Computed values

According to r2SCAN+rVV10, LaAu3In4 [P4/mmm] has a volume of 23.5 Å³ per atom. According to r2SCAN, intrinsic part, bands filled at 300 K, CaSb₂ (calcium diantimonide) [C2/m] has a collinear spin Hall conductivity from r2SCAN with spins parallel to the spin current of 113 ħ/e S/cm and a spin Hall conductivity (r2SCAN) of 23 ħ/e S/cm. At the r2SCAN+rVV10 level, GeAs2O5 [Pnma] shows a net magnetization of 0.00 Bohr magnetons per atom. According to phonons alone in r2SCAN, at 300 K, CaCu5-type YCu₅ has an electron mean free path λ at room temperature (r2SCAN, with any SOC correction) of 11.7 nm and a r2SCAN electron-phonon resistivity at room temperature, SOC-corrected where applicable of 8.58 μΩ·cm. In the lab, NiFe2O4 (spinel, Fd-3m) shows an electronic permittivity of 7 (at 5000 nm, real part at about 5 um, above lattice modes, infrared optical constants). At the r2SCAN+U with independent particles and HSE06's gap level, inverse spinel nickel ferrite [Imma] (gap: HSE06, wavelength: 589, thickness: 500) shows a spread of the absorption onset energy E_onset between polarisations of 0.06 eV, an α(589 nm) of 0.00 per μm, a maximum theoretical power conversion efficiency (PCE) of a solar absorber layer 500 nm thick of 2.5 %, an ε_∞ (IPA) of 5.10 and a ν_d of 11.9. At the r²SCAN level, Mg₂Pd₅Sn(201) surface [Pbam] shows a surface energy γ of 1.31 J/m2. At the phonons alone in r2SCAN, at 300 K level, Al₅Si [Cmmm] shows an electron mean free path λ at room temperature (r2SCAN, with any SOC correction) of 13.4 nm and a resistivity due to electron-phonon scattering at room temperature of 4.85 μΩ·cm. According to HSE06, SnSiO₄ [I4̄] has a calculated smallest direct gap of 5.43 eV. According to r²SCAN, Ca₄Mg₃In [R3̄m] has a bulk modulus K of 29 GPa. According to Boltzmann equation in the hybrid HSE06, MgCdSe₂ [P4̄m2] (temperature: 300) has an average lattice thermal conductivity at room temperature from the Boltzmann transport equation (HSE06) of 8.22 W/m-K, a lattice thermal conductivity along the least conductive direction at room temperature (BTE, HSE06) of 7.23 W/m-K, a ratio of κ_L along the most conductive direction to that along the least conductive at room temperature (Boltzmann transport, HSE06) of 1.21, a HSE06-BTE average phonon linewidth normalized by frequency at room temperature of 1.04 % and an off-diagonal share of the lattice thermal conductivity at room temperature in an HSE06 BTE calculation of 0.64 %. At the r²SCAN level, TbSnO₃Cl(001) surface [C2/m] shows a surface energy γ of 0.45 J/m2. According to r2SCAN+rVV10, MgZn₄Te₅ [P3m1] has a calculated Kane energy at the minimum direct band gap of 5.20 eV. According to r²SCAN, the (150) surface of Hf2ZnN [Cmcm] has a work function φ of 3.56 eV. At the r2SCAN+U level, Cu₃SiO₅ [C2/m] (temperature: 300) shows a four-phonon scattering fraction for heat-carrying modes at room temperature from the Boltzmann transport equation with r2SCAN+U of 14.7 % and a Λ_50 (r2SCAN+U phonon BTE, 300 K) of 42.6 nm. At the Boltzmann equation in r2SCAN level, Mg₃MnTe₄ [P4̄3m] (temperature: 300, grain: 50) shows a mean relative phonon linewidth at room temperature (BTE, r2SCAN) of 0.97 % and a fraction of the phonon thermal conductivity carried by interband tunneling at room temperature (r2SCAN BTE) of 1.33 %. At the r²SCAN level, NdRu₂B₂(111) surface [Fddd] shows a surface energy γ of 1.77 J/m2.